Cu2MgSiSe2Te2 [C2, No. 5] by r2SCAN → theoretical density 4.972 g cm⁻³, mean distance to the closest neighbouring atom 2.436 Å, a-axis lattice constant 12.67 Å, length of lattice vector b 5.919 Å, cell length c 5.902 Å, cell angle beta (conventional cell) 116.6 deg
TiMnRu2 [P4/mmm] by HSE06 → D(E) averaged from about 0.2 eV below to about 0.2 eV above E_F 0.366 states/eV per atom, spin polarization around the Fermi energy 47.40 %, largest atomic spin magnetic moment 3.986 μB